Simulation summary

reaction Mo((CH3)3CN)2(N(CH3)2)2* → Mo((CH3)3CN)2(N(CH3)2)* + N(CH3)2* on Mo(110) precovered with 9.1 H per nm², in-plane cell area 1.75 nm² by harmonic transition-state theory on RPBE//rev-vdW-DF2 (remark: may be too fast, as any rise to the separated fragments isn't counted) -> log₁₀ of the reaction probability per gas-surface collision at 300 °C, without blocking by the layer -18.8